Ba2Pd12Si7 (P-6) / r2SCAN / theoretical E_g 0.0 eV
Ba5Mo2N7 (barium molybdenum nitride) (No. 2) / HSE06 / theoretical E_g 1.7 eV
W2O3I4 (No. 10) / HSE06 / theoretical E_g 0.0 eV
C8H7N9O8 (No. 2) / r²SCAN+rVV10 / theoretical E_g 3.0 eV
Sr-Ni-Sn compound Sr4NiSn8 (No. 25) / r2SCAN / theoretical E_g 0.0 eV
Tl3DyTm2Se6 (C2/m) / HSE06 (remark: 4f levels left out) / theoretical E_g 1.6 eV
GaSnSe3 (gallium tin selenide) (No. 36) / HSE06 / theoretical E_g 0.0 eV
Sr2MnTiO5 (strontium manganese titanium oxide) (No. 46) / HSE06 / theoretical E_g 1.9 eV
Rb2TlTaS4 (I-4) / HSE06 / theoretical E_g 2.5 eV
BiC3N3H6S6 (No. 2) / HSE06 / theoretical E_g 3.3 eV
Li2ScInO4 (lithium scandium indium oxide) (No. 10) / HSE06 / theoretical E_g 5.0 eV
Fe-Pd-Au compound Fe2Pd5Au5 (No. 12) / r2SCAN / theoretical E_g 0.0 eV